First-principles data

Within BEEF-vdW, Tl substituting for Al (12-fold site) in Fe5Al8 [I-43m] (1 in 16) is found to have a N(E) within ~0.4 eV of E$_F$ of 0.521 states/eV per atom, a degree of spin polarisation around E$_F$ of -52.43 %, a total spin magnetic moment of the cell of 15.6 μ_B and a largest on-site spin moment of 1.907 μ_B.

cubic Hf$_3$N$_4$Sc [Pm$\bar{3}$m] was studied in r2SCAN+D3(BJ), where its N(E) within ~0.4 eV of E$_F$ equals 0.266 states/eV per atom.

Within HSE, a neutral Ni vacancy in Ca3Ni2Zn2Sb4 [P-3m1] (33-atom cell) is found to have a N(E) within ~0.4 eV of E$_F$ of 0.137 states/eV per atom, a degree of spin polarisation around E$_F$ of -11.07 %, a total spin magnetic moment of the cell of 3.988 μ_B and a largest on-site spin moment of 0.901 μ_B.

Within r²SCAN, the Zn$_{Ga}$ defect in orthorhombic Cu$_4$GaY [Cmmm] (1 out of 6) is found to have a N(E) within ~0.4 eV of E$_F$ of 0.468 states/eV per atom.

Within r2SCAN+SOC, the W$_{Ti}$ defect (site 1 of 2) in gamma-trititanium pentoxide (16.7% W doping) (remark: doubtful: a missing or small moment may come from starting with too little spin, or none) is found to have a N(E) within ~0.4 eV of E$_F$ of 0.438 states/eV per atom.

The Sn$_{V}$ defect in monoclinic NiSe$_6$V$_2$ [C2/m] (1 out of 6) was studied in MS-B86bl, where its N(E) within ~0.4 eV of E$_F$ equals 0.394 states/eV per atom.

Within BEEF-vdW, V12AuGa3 [Pmmm] is found to have a N(E) within ~0.4 eV of E$_F$ of 1.397 states/eV per atom.

The Zr$_{Sc}$ defect in tetragonal AlCuSc$_2$ [P4/mmm] (2.78% Zr doping) was studied in HSE, where its N(E) within ~0.4 eV of E$_F$ equals 0.494 states/eV per atom.

Within r²SCAN, hexagonal LaPd$_6$Si$_4$ [P$\bar{6}$m2] is found to have a N(E) within ~0.4 eV of E$_F$ of 0.422 states/eV per atom.

The Te$_{i}$[0] defect in trigonal HfPd$_2$PtTe$_8$ [P3m1] (36-atom supercell) was studied in r²SCAN, where its N(E) within ~0.4 eV of E$_F$ equals 0.382 states/eV per atom.

The Pd$_{Mg}$[0] defect in tetragonal MgPd$_6$Sc [P4/mmm] (32-atom supercell) was studied in BEEF-vdW, where its N(E) within ~0.4 eV of E$_F$ equals 0.841 states/eV per atom.

Within HSE, orthorhombic Mo$_4$N$_5$Ta [Amm2] is found to have a N(E) within ~0.4 eV of E$_F$ of 0.415 states/eV per atom.

The La$_{Ba}$ defect (next to 2 Ga and 6 Pt) in triclinic Ba$_3$GaPt$_3$ [P$\bar{1}$] (1 out of 12) was studied in BEEF-vdW, where its N(E) within ~0.4 eV of E$_F$ equals 0.480 states/eV per atom.

Within r2SCAN+rVV10, rhombohedral Pb$_2$Pd$_3$Se$_2$ [R$\bar{3}$m] is found to have a N(E) within ~0.4 eV of E$_F$ of 0.357 states/eV per atom.

Within r2SCAN-L, the Zn$_{Rh}$ defect (12-fold site) in hexagonal Al$_5$Rh$_2$ [P6$_3$/mmc] (1 out of 8) is found to have a N(E) within ~0.4 eV of E$_F$ of 0.258 states/eV per atom.

Within mBEEF, tetragonal Al$_5$NbTi$_2$ [I4/mmm] is found to have a N(E) within ~0.4 eV of E$_F$ of 0.534 states/eV per atom.